Relaxed structures from a DFT study of N on S's site at the Zn core of the 30° Shockley partial in ZnS (F-43m)

They can include metastable forms and reference structures, such as a clean host or a free molecule. Learned potentials proposed many of the starting structures, and made any amorphous part.

The defect in the dipole's cell (NS287Zn288, charge -1), relaxed in r2SCAN:
576
Lattice="20.4859 -18.6917 0.9476 19.2474 18.6917 -1.1336 0 0 15.2456" pbc="T T T"
Zn 12.664 9.687 -0.463
Zn 25.906 9.756 -0.526
S 12.686 12.044 -0.464
S 25.899 12.068 -0.487
S 21.558 5.83 -0.363
Zn 17.111 6.579 -0.363
Zn 23.745 6.619 -0.426
S 17.1 8.922 -0.398
S 23.718 8.945 -0.441
Zn 19.303 9.706 -0.393
S 19.314 12.043 -0.374
Zn 14.903 12.803 -0.389
Zn 21.52 12.839 -0.402
Zn 21.628 3.498 -0.285
S 21.551 15.171 -0.337
Zn 17.173 15.936 -0.301
Zn 19.622 0.386 -0.091
Zn 12.996 0.33 -0.023
S 28.726 -3.372 0.145
Zn 17.564 -2.724 0.089
Zn 24.212 -2.712 0.085
S 15.394 -3.516 0.167
Zn 28.727 -5.74 0.277
S 13.268 -6.655 0.357
Zn 11.037 -2.731 0.389
Zn 30.948 -2.772 0.538
Zn 8.858 -5.841 0.554
S 8.841 -3.544 0.639
S 35.436 -3.542 0.626
Zn 4.517 -2.709 0.744
S 31.177 -0.395 0.827
S 37.758 -0.412 0.758
Zn 35.584 0.38 0.798
S 4.581 -0.375 0.85
Zn 2.42 0.41 0.916
Zn 9.139 0.31 0.963
S 35.744 2.71 0.988
Zn 4.835 3.52 1.094
Zn 31.46 3.595 1.12
S 9.326 2.679 1.22
S 31.449 5.894 1.189
Zn 29.236 0.625 1.308
S 29.252 2.874 1.35
Zn 7.122 6.605 1.25
S 11.56 5.768 1.413
Zn 27.025 6.673 1.353
S 27.015 8.98 1.369
Zn 24.814 12.864 1.43
Zn 11.575 3.379 1.463
Zn 24.921 3.493 1.515
S 24.864 5.826 1.471
Zn 13.766 6.549 1.493
Zn 20.438 6.602 1.54
S 13.773 8.909 1.451
S 20.415 8.936 1.512
Zn 15.982 9.683 1.504
Zn 22.613 9.728 1.47
S 16.004 12.031 1.517
S 22.612 12.056 1.496
Zn 18.215 12.815 1.535
S 16.124 2.71 1.608
S 22.749 2.715 1.629
Zn 18.31 3.485 1.633
S 18.244 5.823 1.55
S 18.258 15.155 1.599
Zn 20.473 15.958 1.578
S 20.763 -0.392 1.821
S 27.309 -0.389 1.761
Zn 16.321 0.375 1.819
Zn 22.946 0.39 1.776
S 14.173 -0.409 1.888
S 23.084 -15.944 2.027
S 18.695 -3.5 2.001
S 25.366 -3.478 2.022
Zn 20.881 -2.723 1.976
Zn 27.586 -2.726 2.044
Zn 18.703 -15.175 2.062
S 18.764 -12.843 2.13
S 25.376 -12.824 2.116
Zn 20.972 -12.05 2.101
S 20.99 -9.714 2.119
Zn 23.197 -8.935 2.123
S 16.561 -6.615 2.147
S 23.19 -6.595 2.085
Zn 18.75 -5.828 2.086
Zn 25.395 -5.822 2.117
Zn 14.264 -2.727 2.068
Zn 14.409 -12.043 2.216
S 27.621 -9.725 2.186
Zn 16.588 -8.935 2.166
S 29.837 -6.584 2.207
S 14.396 -9.733 2.252
Zn 29.832 -8.954 2.271
Zn 12.161 -5.87 2.27
S 12.128 -3.582 2.258
Zn 9.972 -8.94 2.394
S 9.956 -6.636 2.443
Zn 32.063 -5.873 2.383
S 32.104 -3.514 2.443
Zn 34.341 -2.771 2.535
S 5.58 -3.509 2.636
Zn 7.796 -2.695 2.565
S 7.835 -0.388 2.748
S 34.479 -0.423 2.704
Zn 32.344 0.427 2.742
Zn 38.87 0.391 2.672
S 1.311 -0.393 2.812
Zn 5.705 0.407 2.761
Zn 34.692 3.52 2.904
S 5.93 2.748 3.001
S 32.482 2.737 3.013
Zn 8.202 3.442 3.11
Zn 30.35 6.675 3.108
S 8.219 5.814 3.164
S 10.448 8.93 3.246
Zn 28.122 3.632 3.265
S 28.145 5.922 3.255
Zn 10.444 6.556 3.299
Zn 12.662 9.684 3.349
Zn 25.907 9.756 3.285
S 12.684 12.041 3.348
S 25.899 12.067 3.324
S 12.766 2.673 3.412
S 14.91 5.807 3.412
S 21.562 5.828 3.447
Zn 17.111 6.579 3.449
Zn 23.748 6.615 3.379
S 17.099 8.923 3.414
S 23.72 8.941 3.368
Zn 19.303 9.706 3.418
S 19.313 12.043 3.437
Zn 14.902 12.8 3.422
Zn 21.52 12.838 3.41
S 26.014 2.737 3.461
Zn 14.957 3.456 3.492
Zn 21.631 3.498 3.527
S 21.55 15.171 3.475
Zn 17.173 15.934 3.512
Zn 26.172 0.425 3.646
S 19.451 2.715 3.551
S 10.936 -0.538 3.702
S 17.46 -0.396 3.737
S 24.034 -0.401 3.727
Zn 19.631 0.385 3.712
Zn 12.997 0.331 3.79
Zn 21.996 -15.168 3.937
S 22.012 -3.498 3.896
Zn 17.566 -2.723 3.899
Zn 24.211 -2.738 3.907
S 19.778 -15.965 3.962
S 22.063 -12.829 4.004
Zn 17.683 -12.052 4.043
Zn 24.281 -12.053 4.021
S 24.304 -9.707 4.033
Zn 19.885 -8.938 4.025
S 19.866 -6.607 3.995
S 26.524 -6.588 4.038
Zn 22.063 -5.833 3.984
S 15.396 -3.513 3.977
S 28.747 -3.437 4.017
S 15.481 -12.85 4.112
S 17.686 -9.726 4.068
Zn 26.52 -8.944 4.085
Zn 15.444 -5.83 4.055
Zn 28.736 -5.815 4.107
Zn 13.29 -8.955 4.166
S 13.269 -6.651 4.168
Zn 11.037 -2.73 4.2
S 11.083 -9.713 4.287
Zn 30.981 -2.777 4.35
Zn 8.858 -5.84 4.366
S 35.436 -3.544 4.44
S 8.841 -3.543 4.45
Zn 4.516 -2.71 4.555
S 31.179 -0.4 4.632
S 37.767 -0.415 4.573
Zn 35.598 0.381 4.621
S 4.579 -0.376 4.662
Zn 2.417 0.408 4.728
Zn 9.139 0.31 4.774
S 35.744 2.711 4.802
Zn 4.834 3.517 4.906
Zn 31.464 3.598 4.936
S 9.326 2.679 5.032
S 31.448 5.894 5.001
Zn 29.246 0.622 5.133
Zn 7.121 6.598 5.063
S 29.254 2.87 5.167
S 11.558 5.77 5.224
Zn 27.026 6.68 5.174
S 27.016 8.986 5.183
Zn 24.814 12.863 5.242
Zn 11.574 3.38 5.274
S 24.86 5.845 5.292
Zn 13.764 6.549 5.305
S 13.771 8.91 5.264
S 20.416 8.934 5.322
Zn 15.98 9.683 5.316
Zn 22.615 9.724 5.281
S 16.002 12.031 5.33
S 22.613 12.053 5.307
Zn 18.213 12.814 5.347
S 16.126 2.71 5.418
S 22.745 2.715 5.448
Zn 18.313 3.483 5.445
Zn 24.902 3.525 5.369
S 18.247 5.821 5.361
Zn 20.441 6.601 5.351
S 18.257 15.154 5.412
Zn 20.472 15.957 5.39
S 20.745 -0.397 5.639
S 27.313 -0.38 5.636
Zn 16.326 0.375 5.63
Zn 22.916 0.39 5.622
S 14.177 -0.408 5.698
S 23.082 -15.946 5.839
S 18.693 -3.503 5.813
S 25.357 -3.486 5.841
Zn 20.878 -2.728 5.79
Zn 18.705 -15.175 5.875
S 18.764 -12.844 5.942
S 25.374 -12.828 5.928
Zn 20.972 -12.052 5.913
S 20.988 -9.716 5.931
Zn 23.195 -8.939 5.935
S 23.187 -6.598 5.898
Zn 18.747 -5.83 5.898
Zn 25.393 -5.835 5.933
Zn 14.264 -2.726 5.88
Zn 27.566 -2.74 5.886
Zn 14.41 -12.043 6.028
S 27.62 -9.732 6.001
Zn 16.587 -8.936 5.979
S 16.559 -6.616 5.958
S 29.843 -6.605 6.037
S 14.395 -9.733 6.063
Zn 29.834 -8.974 6.09
Zn 12.162 -5.868 6.082
S 12.128 -3.581 6.07
Zn 9.973 -8.937 6.208
Zn 32.067 -5.881 6.199
S 9.957 -6.634 6.255
S 32.105 -3.52 6.262
S 5.58 -3.511 6.447
Zn 34.343 -2.774 6.35
Zn 7.796 -2.696 6.377
S 34.477 -0.425 6.517
Zn 38.87 0.39 6.491
S 1.31 -0.394 6.627
S 7.835 -0.388 6.559
Zn 5.705 0.406 6.572
Zn 32.342 0.424 6.565
Zn 34.691 3.518 6.72
S 5.93 2.747 6.813
S 32.48 2.734 6.827
Zn 8.202 3.441 6.923
Zn 30.349 6.672 6.925
S 8.219 5.814 6.978
Zn 28.122 3.626 7.097
S 28.145 5.917 7.069
Zn 10.444 6.556 7.115
S 10.447 8.93 7.068
Zn 25.907 9.755 7.102
S 25.899 12.066 7.137
S 12.766 2.672 7.222
S 14.91 5.806 7.222
Zn 23.747 6.617 7.208
S 17.099 8.922 7.224
S 23.719 8.942 7.184
Zn 12.662 9.684 7.163
Zn 19.302 9.705 7.228
S 12.682 12.042 7.167
S 19.314 12.042 7.247
Zn 14.901 12.8 7.237
Zn 21.52 12.838 7.219
S 26.012 2.735 7.287
Zn 14.957 3.455 7.302
S 21.561 5.828 7.261
Zn 17.111 6.578 7.258
S 21.551 15.17 7.285
Zn 17.171 15.935 7.326
S 19.451 2.714 7.365
Zn 21.63 3.498 7.351
S 10.936 -0.539 7.512
S 24.034 -0.402 7.549
Zn 19.63 0.385 7.539
S 17.459 -0.396 7.552
Zn 12.996 0.331 7.599
Zn 26.172 0.428 7.56
Zn 21.995 -15.169 7.749
S 22.009 -3.499 7.709
Zn 17.565 -2.724 7.712
Zn 24.207 -2.739 7.736
S 19.777 -15.966 7.775
S 22.062 -12.83 7.816
Zn 24.28 -12.054 7.834
S 24.303 -9.708 7.845
Zn 19.884 -8.94 7.838
S 19.864 -6.609 7.807
Zn 22.061 -5.834 7.798
S 15.394 -3.515 7.789
S 28.743 -3.44 7.832
S 15.48 -12.852 7.924
Zn 17.681 -12.053 7.856
S 17.684 -9.727 7.88
Zn 26.519 -8.947 7.899
S 26.522 -6.59 7.852
Zn 15.443 -5.831 7.868
Zn 28.733 -5.818 7.929
Zn 13.289 -8.957 7.979
S 13.268 -6.653 7.98
Zn 11.037 -2.731 8.012
S 11.082 -9.716 8.1
Zn 8.858 -5.841 8.179
Zn 30.978 -2.775 8.169
S 8.841 -3.544 8.262
S 35.433 -3.544 8.257
Zn 4.516 -2.71 8.366
S 31.17 -0.403 8.443
S 37.756 -0.414 8.388
Zn 35.582 0.377 8.444
S 4.581 -0.376 8.473
Zn 2.42 0.409 8.54
Zn 9.139 0.31 8.586
S 35.741 2.708 8.617
Zn 4.835 3.519 8.718
S 9.326 2.679 8.843
Zn 31.456 3.588 8.755
S 31.446 5.887 8.814
Zn 7.122 6.603 8.876
Zn 29.238 0.612 8.979
S 29.25 2.862 8.99
S 11.56 5.768 9.037
Zn 27.025 6.667 8.994
S 27.015 8.976 8.996
Zn 11.575 3.378 9.086
S 24.861 5.829 9.111
Zn 13.766 6.548 9.116
S 13.774 8.908 9.075
S 20.414 8.935 9.133
Zn 15.982 9.682 9.127
Zn 22.611 9.729 9.092
S 16.005 12.029 9.141
S 22.612 12.056 9.118
Zn 24.814 12.864 9.053
S 16.123 2.709 9.229
Zn 24.919 3.5 9.224
S 18.243 5.822 9.171
Zn 20.437 6.602 9.164
Zn 18.216 12.814 9.157
S 18.259 15.154 9.223
Zn 20.474 15.957 9.201
S 22.747 2.713 9.265
Zn 18.31 3.484 9.257
Zn 16.32 0.374 9.441
S 14.172 -0.41 9.509
S 20.76 -0.394 9.457
S 27.311 -0.375 9.508
Zn 22.942 0.39 9.465
S 18.691 -3.503 9.624
Zn 20.876 -2.724 9.604
S 23.083 -15.945 9.651
Zn 18.701 -15.177 9.688
S 25.375 -12.825 9.741
Zn 20.971 -12.053 9.726
S 20.988 -9.717 9.743
Zn 23.195 -8.938 9.748
S 23.186 -6.598 9.709
Zn 18.748 -5.83 9.712
Zn 25.391 -5.826 9.747
S 25.356 -3.482 9.656
Zn 14.263 -2.728 9.691
Zn 27.572 -2.724 9.707
S 18.762 -12.845 9.755
Zn 14.407 -12.046 9.841
S 27.62 -9.727 9.815
Zn 16.586 -8.937 9.791
S 16.559 -6.617 9.77
S 14.393 -9.737 9.875
Zn 29.831 -8.957 9.908
S 29.833 -6.585 9.865
Zn 12.16 -5.871 9.894
S 12.127 -3.584 9.881
Zn 9.971 -8.942 10.021
Zn 32.061 -5.872 10.017
S 9.956 -6.639 10.068
S 32.095 -3.513 10.085
Zn 34.333 -2.771 10.166
Zn 7.796 -2.695 10.188
S 5.58 -3.509 10.259
S 34.447 -0.422 10.337
Zn 38.871 0.39 10.3
S 1.311 -0.394 10.437
S 7.836 -0.388 10.371
Zn 5.706 0.407 10.384
Zn 32.294 0.41 10.411
Zn 34.681 3.514 10.533
S 5.931 2.748 10.624
S 32.474 2.725 10.644
Zn 8.203 3.442 10.734
Zn 30.34 6.658 10.738
S 8.22 5.815 10.789
Zn 28.103 3.589 10.94
S 28.141 5.89 10.884
Zn 10.445 6.557 10.925
S 10.451 8.93 10.876
Zn 25.905 9.756 10.91
S 25.898 12.067 10.947
S 12.766 2.671 11.034
S 14.91 5.805 11.034
Zn 23.741 6.623 11.012
S 17.1 8.922 11.036
S 23.716 8.948 10.992
Zn 12.664 9.685 10.974
Zn 19.303 9.706 11.04
S 12.687 12.042 10.974
Zn 14.904 12.801 11.047
Zn 21.52 12.839 11.031
S 26.018 2.652 11.112
Zn 14.957 3.454 11.114
S 21.557 5.829 11.071
Zn 17.111 6.578 11.071
S 19.315 12.043 11.059
S 21.552 15.171 11.097
Zn 17.172 15.935 11.135
S 19.446 2.715 11.175
Zn 21.627 3.497 11.163
S 10.935 -0.54 11.324
Zn 19.622 0.385 11.343
S 17.453 -0.398 11.361
S 24.075 -0.396 11.378
Zn 12.996 0.33 11.412
S 22.004 -3.499 11.519
Zn 17.563 -2.725 11.524
S 19.78 -15.965 11.586
Zn 21.997 -15.166 11.56
S 22.064 -12.827 11.628
Zn 24.282 -12.048 11.646
S 19.866 -6.609 11.619
Zn 22.064 -5.832 11.612
S 15.393 -3.517 11.601
Zn 24.197 -2.726 11.554
Zn 26.289 0.292 11.646
S 15.476 -12.856 11.737
Zn 17.678 -12.055 11.668
S 17.684 -9.729 11.692
S 24.306 -9.702 11.657
Zn 19.883 -8.94 11.65
Zn 26.52 -8.932 11.711
S 26.524 -6.576 11.663
Zn 15.441 -5.834 11.679
S 28.714 -3.38 11.673
Zn 13.285 -8.962 11.791
S 13.266 -6.658 11.792
Zn 28.719 -5.755 11.753
Zn 11.037 -2.732 11.823
S 11.079 -9.727 11.911
Zn 8.857 -5.841 11.99
Zn 30.956 -2.734 11.982
S 8.841 -3.544 12.073
S 35.436 -3.544 12.064
Zn 4.517 -2.709 12.178
S 37.759 -0.414 12.196
Zn 35.586 0.379 12.245
S 4.581 -0.375 12.285
S 31.054 -0.37 12.272
Zn 9.139 0.31 12.397
Zn 2.42 0.41 12.35
S 35.745 2.709 12.425
Zn 4.836 3.52 12.529
Zn 31.416 3.554 12.566
S 31.435 5.862 12.625
S 9.326 2.679 12.655
Zn 7.123 6.605 12.686
Zn 28.965 0.461 12.847
S 29.237 2.765 12.802
S 11.56 5.768 12.848
Zn 27.024 6.673 12.793
S 27.015 8.981 12.804
Zn 11.575 3.378 12.897
S 24.857 5.841 12.911
Zn 13.766 6.549 12.928
S 13.775 8.908 12.886
S 20.414 8.936 12.945
Zn 15.983 9.683 12.939
Zn 22.612 9.729 12.905
S 22.612 12.056 12.93
Zn 24.814 12.864 12.864
S 16.122 2.709 13.042
Zn 24.918 3.516 12.978
S 18.244 5.822 12.984
Zn 20.438 6.602 12.975
S 16.006 12.03 12.952
Zn 18.216 12.815 12.969
S 18.26 15.154 13.033
Zn 20.474 15.958 13.012
S 22.746 2.712 13.069
Zn 18.309 3.483 13.068
N 27.304 -0.356 13.231
Zn 22.917 0.377 13.249
S 14.173 -0.41 13.321
S 20.74 -0.397 13.263
Zn 16.321 0.374 13.253
S 18.69 -3.505 13.437
Zn 20.876 -2.727 13.415
Zn 27.488 -2.313 13.406
S 23.084 -15.944 13.462
Zn 18.704 -15.174 13.498
Zn 20.974 -12.046 13.536
S 23.206 -6.578 13.52
Zn 18.746 -5.832 13.522
S 25.387 -3.434 13.455
Zn 14.263 -2.728 13.503
S 18.766 -12.842 13.565
S 25.376 -12.824 13.551
S 20.995 -9.709 13.554
S 27.622 -9.724 13.623
Zn 16.581 -8.942 13.602
Zn 23.203 -8.92 13.559
S 16.557 -6.621 13.582
Zn 25.415 -5.778 13.555
Zn 14.393 -12.059 13.652
S 14.389 -9.745 13.686
Zn 29.833 -8.955 13.713
S 29.842 -6.587 13.657
Zn 12.16 -5.871 13.705
S 12.127 -3.584 13.693
Zn 9.971 -8.941 13.829
Zn 32.065 -5.864 13.818
S 9.956 -6.638 13.878
S 32.101 -3.508 13.88
Zn 34.334 -2.767 13.97
Zn 7.796 -2.695 14
S 5.58 -3.509 14.07
S 34.448 -0.418 14.131
Zn 38.872 0.391 14.108
S 1.312 -0.393 14.247
S 7.835 -0.388 14.182
Zn 5.706 0.408 14.195
Zn 32.293 0.418 14.154
Zn 34.683 3.518 14.338
S 5.931 2.749 14.435
S 32.479 2.728 14.449
Zn 8.203 3.443 14.545
Zn 30.345 6.665 14.54
S 8.22 5.815 14.599
Zn 28.115 3.613 14.673
S 28.144 5.908 14.685
Zn 10.445 6.557 14.735
S 10.451 8.931 14.683
Zn 26.306 0.315 14.779
S 12.766 2.671 14.846
S 14.91 5.806 14.846
S 26.026 2.684 14.869
Zn 14.957 3.455 14.926
S 19.447 2.716 14.987
S 10.935 -0.539 15.135
S 24.093 -0.383 15.142
S 17.454 -0.397 15.174
S 22.016 -3.492 15.331
S 19.78 -15.964 15.396
Zn 21.997 -15.165 15.371
S 22.065 -12.826 15.438
S 19.869 -6.605 15.429
Zn 22.068 -5.826 15.416
S 15.479 -12.852 15.546
Zn 17.68 -12.053 15.477
Zn 24.283 -12.046 15.455
S 17.686 -9.726 15.501
S 24.308 -9.699 15.466
Zn 19.886 -8.936 15.459
Zn 26.523 -8.927 15.517
S 26.531 -6.57 15.469
Zn 15.442 -5.832 15.489
Zn 13.287 -8.959 15.6
S 11.082 -9.721 15.721
